Within MS1, a neutral vacant Co site (next to 8 Co, 2 Ta and 2 Ti) in Ti2TaNbCo12 intermetallic (space group P4/mmm, no. 123) (supercell of 32 atoms) is found to have a density of states within about 0.4 eV of the Fermi level of 0.518 states/eV per atom, a spin polarisation near the Fermi level of -58.38 %, a net spin moment of the cell of 17.45 μB and a largest spin moment on one atom of 1.244 μB. Within WC, a neutral vacant Y site (next to 8 Mg and 6 Y) in Mg2Y3Sc intermetallic (space group P4/mmm, no. 123) (supercell of 54 atoms) is found to have a density of states within about 0.4 eV of the Fermi level of 1.385 states/eV per atom. Within mBEEF, a neutral vacant Ni site (10-fold site) in nickel silicide Ni3Si4 (space group P-1, no. 2) (supercell of 35 atoms) is found to have a density of states within about 0.4 eV of the Fermi level of 0.321 states/eV per atom. A neutral Ta vacancy in TaNbPd (space group P4/nmm) (24-atom cell) was studied in r²SCAN+SOC, where its density of states within about 0.4 eV of the Fermi level equals 0.764 states/eV per atom. Within r2SCAN, Pt4In7Fe intermetallic (space group Amm2, no. 38) (intermediate defect pair) is found to have a density of states within about 0.4 eV of the Fermi level of 0.441 states/eV per atom, a spin polarisation near the Fermi level of -24.56 %, a net spin moment of the cell of 6.273 μB and a largest spin moment on one atom of 3.410 μB. Within v2-sregTM, TiSnTaS6 (space group Cm) is found to have a density of states within about 0.4 eV of the Fermi level of 0.338 states/eV per atom. A neutral vacant In site (next to 1 Ga, 4 In and 7 Mg) in Mg4In5Ga intermetallic (space group P-1, no. 2) (supercell of 30 atoms) was studied in PBEsol, where its density of states within about 0.4 eV of the Fermi level equals 0.396 states/eV per atom. Within rev-vdW-DF2, Ta8Se3S (space group I4mm, no. 107) is found to have a density of states within about 0.4 eV of the Fermi level of 0.586 states/eV per atom and an energy of mixing from Ta2Se and Ta2S in the P4/nmm structure of 2.785 meV/atom. A neutral Ti vacancy (14-fold site) in Ti6NiAl2 (space group P-62m) (27-atom cell) was studied in r2SCAN, where its density of states within about 0.4 eV of the Fermi level equals 1.075 states/eV per atom. A neutral vacant Pd site in Pt5Pd3 intermetallic (space group R-3m, no. 166) (supercell of 32 atoms) was studied in vdW-DF3-opt1, where its density of states within about 0.4 eV of the Fermi level equals 1.563 states/eV per atom. HfZr6Ti5Fe2Se4 (space group Cm, no. 8) was studied in HSE06, where its density of states within about 0.4 eV of the Fermi level equals 0.480 states/eV per atom. A neutral He interstitial in PtAl8 (space group I4/mmm) (27-atom cell) was studied in HSE06, where its density of states within about 0.4 eV of the Fermi level equals 0.295 states/eV per atom.